First-principles data

When Hᵢ⁰ in Cl₆InLi₂Rb [R3̄] (30-atom cell) is calculated with HISS, the computed largest E_g near the Fermi energy is 3.073 eV, the computed highest occupied to lowest unoccupied eigenvalue gap is 1.785 eV, the cell spin magnetic moment is 1 μ_B and the highest spin magnetic moment among all atomic sites is 0.338 μ_B.
We ran PBEsol on Bi_Hf in a sheet of HfS₆Zr₂ (1 in 4) and found that its computed largest E_g near the Fermi energy is 1.199 eV and its computed highest occupied to lowest unoccupied eigenvalue gap is 0.000 eV.